## pristine Pt(111), reaction Mo(MeCp)(CO)2(NO) → C8H6MoNO3* + H* (by C-H scission; Mo(MeCp)(CO)2(NO) = dicarbonyl(methylcyclopentadienyl)(nitrosyl)molybdenum), A = 1.07 nm² per cell
r²SCAN+rVV10 results
remark: this method missed its lab check on barriers; its electronic state is in doubt
activation barrier (from the adsorbed state): 0.75 eV
transition-state energy (relative to the separated reactants): -2.54 eV

## β-Si3N4(0001) with 6.0 F and 6.0 NH per nm², ligand transfer F* + Al(CH3)3 → CH3* + AlF(CH3)2, which hands CH3 to a top Si atom (originally bonded to 3 N and 1 F), 1.50 nm² cell
ωB97M-V//r²SCAN+rVV10 with a CCSD(T) cluster correction results
remark: r2SCAN+rVV10 missed its lab check on barriers; a higher saddle may lie on the way
activation barrier (from the adsorbed state): 1.53 eV
transition-state energy (relative to the separated reactants): 0.79 eV
reverse barrier (from the adsorbed products): 1.75 eV
overall barrier (largest rise from any state to a later one, desorption included): 1.53 eV

## α-quartz SiO2(0001) with 9.7 geminal silanols per nm², etch step (*O)2Si(OH)2 + HF(g) + NH3(g) → (*O)SiF(OH)2 + *OH + NH3(g) (HF breaking the Si-O back bond, with NH3 as the proton's relay), 1.44 nm² cell
HSE06-D3(BJ)//r²SCAN+rVV10 results
remark: r2SCAN+rVV10 missed its lab check on barriers; a lower path may exist
activation barrier (from the adsorbed state): 1.50 eV
transition-state energy (relative to the separated reactants): 0.31 eV
reverse barrier (from an intermediate): 0.76 eV

## otherwise hydrogen-terminated Si(001) 2x1 surface with rebonded SB-type steps, reaction AsH2* + H* → AsH* + H2(g) (elimination from an adsorbed fragment; the group's H leaves with the other site's H) at two neighbouring rebonded atoms at a step's foot (Si-AsH2 and Si-H), A = 4.73 nm² per surface cell
rev-vdW-DF2//r²SCAN+rVV10 results
remark: not checked against measurements; a spin crossing wasn't calculated
activation barrier: 1.98 eV

## amorphous InGaZnO4 with 6.9 OH/nm², reaction O-H* + HfCl4 → O-HfCl3* + HCl (first ligand exchange), A = 1.16 nm² per surface cell
rev-vdW-DF2//r²SCAN+rVV10 results
remark: r2SCAN+rVV10 missed its lab check on barriers; a more strongly bound state lies off this path; one patch of a glass that a learned potential made
activation barrier (from the adsorbed state): 1.00 eV
overall barrier (largest rise from any state to a later one, desorption included): 1.16 eV

## TiN(100) (clean surface), reaction Mo(cht)(CO)3 → MoC10H8O3* (in which its C bonds to the surface's N; Mo(cht)(CO)3 = tricarbonyl(cycloheptatriene)molybdenum), A = 1.16 nm² per cell
rev-vdW-DF2//r²SCAN+rVV10 results
remark: r2SCAN+rVV10 missed its lab check on barriers; the adsorbed molecule has a nearly broken bond
activation barrier (from the adsorbed state): 1.29 eV

## pristine Mo(110), reaction MoO2Br2 → MoO2Br2* (between the inhibitors) at a full inhibitor layer of bis(dimethylamino)dimethylsilane (bound by SiMe2(NMe2)2 → SiC6H17N2* + ½ H2; 2.0 per nm²), A = 1.54 nm² per cell
rev-vdW-DF2//r²SCAN+rVV10 results
remark: not checked against measurements; the adsorbed precursor is ionized, so this holds only at about one per cell; the inhibitors move aside, over an unknown barrier; the top may be a constrained point on the way into the layer
activation barrier (from the adsorbed state): 0.34 eV

## hydroxylated α-Al2O3 substrate, (0001) face, bridging OH site density 15.3 nm⁻², reaction O-H* + MoCl5 → O-MoCl4* + HCl (first ligand exchange), A = 1.37 nm² per surface cell
RPBE//r²SCAN+rVV10 results
remark: r2SCAN+rVV10 missed its lab check on barriers
activation barrier (from an intermediate): 0.17 eV
transition-state energy (relative to the separated reactants): 0.13 eV
reverse barrier (from an intermediate): 0.58 eV
overall barrier (largest rise from any state to a later one, desorption included): 0.17 eV